Computed values

crystal & space group & functional & remark & result & measured \\
\hline
Ca$_2$Ni$_4$RhGe$_3$ & P-4m2 & r2SCAN meta-GGA & metallic, and in good metals electrons carry most of the heat & bulk over shear modulus 3.02; longitudinal sound speed 5.00 km/s; transverse sound speed 2.40 km/s; mean sound speed 2.70 km/s; Debye temperature 319 K; minimum lattice thermal conductivity 0.86 W/(m K) & - \\
Ti$_2$V$_2$O$_7$ & C2/m & GW (G₀W₀@r2SCAN) & - & computed least direct gap 1.92 eV; computed band gap with spin-orbit coupling 1.89 eV; quasiparticle weight at valence top 0.66; quasiparticle weight at conduction bottom 0.66 & - \\
Fe2PaTiO6 & P1 & r2SCAN+U & - & electrons per atom (filled shells, Ti 3d) 2.1; band centre from the valence band top (filled shells, Ti 3d) -3.14 eV; electrons per atom (filled shells, O 2p) 4.9; band centre from the valence band top (filled shells, O 2p) -4.80 eV & - \\
CaSc$_2$Mg & P4mm & r2SCAN meta-GGA & - & resistivity times mean free path along worst axis 33.0 ×10⁻¹⁶ Ω m²; spin polarisation of current -15 % & - \\
C21H21ClO3Sn & R3 & r2SCAN+rVV10 & - & energy above hull 231 meV/atom; cohesive energy 4.90 eV/atom; density 1.67 g/cm³; formation energy with spin-orbit coupling -0.125 eV/atom & - \\
Ti5Al2C2N & R-3m & r2SCAN meta-GGA & - & field gradient Vzz (N) -0.13 ×10²¹ V/m²; field gradient's asymmetry (N) 0.00; quadrupole coupling size (N) 0.066 MHz; highest NQR line (N) 0.050 MHz & - \\
beta-tridymite silicon(IV) oxide & - & r2SCAN meta-GGA & - & bulk modulus 158 GPa & SiO2 (amorphous): bulk modulus 38 GPa (293 K) \\
Bi$_2$InS$_4$ & Pbam & r2SCAN meta-GGA & - & states at the Fermi level per eV per atom of its element (Bi 6s) 0.010; states at the Fermi level per eV per atom of its element (Bi 6p) 0.79; states at the Fermi level per eV per atom of its element (In 5s) 0.19; states at the Fermi level per eV per atom of its element (In 5p) 0.072; states at the Fermi level per eV per atom of its element (S 3p) 0.20 & - \\